Simulation summary

We ran transition-state theory on r²SCAN+rVV10 on the reaction O-H* + Ru(tmm)(CO)3 → O-Ru(CO)3(tmm·H)* (Ru(tmm)(CO)3 = tricarbonyl(trimethylenemethane)ruthenium) at a full inhibitor layer of 2,2,6,6-tetramethyl-3,5-heptanedione (enol) (bound by Hthd + OH* → C11H19O2* + H2O; 1.4 per nm²), less one molecule per cell, on a-SiO2 slab with 4.1 surface OH per nm² (lateral cell area 1.45 nm², under 10 Pa of gas) (remark: not checked against measurements; one patch of a glass that a learned potential made; the product can fall back, so it assumes a further step that takes 1 s; the slab has a lower form; with estimated vibrations) and found that its log10 of the net rate per site in s⁻¹, ignoring competing reactions (150 °C) is -5.0, its log10 of the net rate per site in s⁻¹, ignoring competing reactions (250 °C) is -6.3 and its log10 of the net rate per site in s⁻¹, ignoring competing reactions (350 °C) is -7.5.